Computed values

* gallium(III) arsenide, Ag interstitial defect, charge +1, atom: As with 4 Ga at 2.46 to 2.54 Å and 1 Ag at 2.88 Å, 2.9 Å from the defect: r2SCAN ΔSCF (remark: such values missed their lab check; one k-point can split like atoms by about 0.3 eV) ΔEB(As 3d) relative to the perfect crystal 0.25 eV, initial-state component of the arsenic 3d XPS chemical shift, referenced to the defect-free host 0.33 eV, screening contribution to the As 3d binding-energy shift with respect to the pristine crystal -0.08 eV
* cubic boron arsenide, H interstitial defect adjacent to a C atom occupying an As lattice site, charge 0, atom: As with 4 B at 2.04 to 2.08 Å, 2.7 Å from the defect: PBEsol ΔSCF on r2SCAN geometries (remark: such values missed their lab check; one k-point can split like atoms by about 0.3 eV) ΔEB(As 3d) relative to the perfect crystal 0.12 eV
* Al2O3 on the As-terminated (001) face of GaAs, As atom (bonded to 2 Ga at 2.43 to 2.48 Å and 1 Al at 2.65 Å; 0.0 Å from the defect's centre; 0.5 Å into the GaAs from the interface) at an As dangling bond (backed by two Ga) (charge -1; 0.5 Å into the GaAs from the interface) in a stack: PBEsol ΔSCF on HSE06 geometries (remark: atoms' shifts narrowly missed their lab check; one small model of the interface) EB(As 3d, with defect) − EB(As 3d, same atom without defect) -1.01 eV, initial-state As 3d binding energy shift relative to the same atom in the defect-free structure -0.75 eV, final-state component of the As 3d CLS vs. the same atom in the defect-free cell -0.26 eV
* Al2O3 on the As-terminated (001) face of In0.5Ga0.5As, As atom (bonded to 3 As at 2.47 to 2.49 Å; 0.1 Å from the defect's centre; 8.4 Å into the In0.5Ga0.5As from the interface) at a Ga vacancy (charge +1; 8.4 Å into the In0.5Ga0.5As from the interface) in a stack: r2SCAN ΔSCF on HSE06 geometries (remark: atoms' shifts narrowly missed their lab check; one small model of the interface; the alloy is an ordered stand-in; atoms move off their sites) As 3d BE shift (reference: mean line position inside defect-free In0.5Ga0.5As) 1.39 eV
* epitaxial Al0.25Ga0.75As constrained to the in-plane lattice of its GaAs(001) substrate, As atom (bonded to 1 Al at 2.43 Å and 3 Ga at 2.45 to 2.48 Å; 4.1 Å from the defect's centre; 4.9 Å into the Al0.25Ga0.75As from the interface) at Ga on As's site (charge -1; spin moment 1 μB; 4.9 Å into the Al0.25Ga0.75As from the interface) in a stack: r2SCAN ΔSCF on HSE06 geometries (remark: atoms' shifts narrowly missed their lab check; one small model of the interface; the alloy is an ordered stand-in; the mean of any spin-split line; not converged with the cell's size) EB(As 3d, with defect) − EB(As 3d, same atom without defect) -0.37 eV
* CuAu-I ordered In0.5Ga0.5As (P-4m2), Ir atom occupying a Ga lattice site, In and Ga in alternate (001) planes (the real alloy is mostly random), charge +2, atom: As with 1 Ir at 2.37 Å, 1 Ga at 2.56 Å and 2 In at 2.70 Å, 2.4 Å from the defect: PBEsol ΔSCF on r2SCAN geometries (remark: such values missed their lab check; one k-point can split like atoms by about 0.3 eV; less sure, as charge may have moved towards the hole) ΔEB(As 3d) relative to the perfect crystal 0.56 eV
* 4H-silicon carbide, S atom occupying a C lattice site adjacent to an As atom occupying a Si lattice site, 4H polytype, charge +1, on the Si site with 4 C at 1.89 to 1.90 Å and the C site with 4 Si at 1.88 to 1.90 Å, atom: As with 3 C at 1.92 Å, 3 Si at 2.51 to 2.52 Å and 1 S at 2.67 Å, part of the defect: r2SCAN ΔSCF (remark: such values missed their lab check) As 3d core-level shift with respect to As_Si in the +1 charge state -1.55 eV, initial-state As 3d binding-energy shift with respect to the As_Si defect with charge +1 -1.38 eV, final-state screening term in ΔEB(As 3d) relative to As_Si(q = +1) -0.17 eV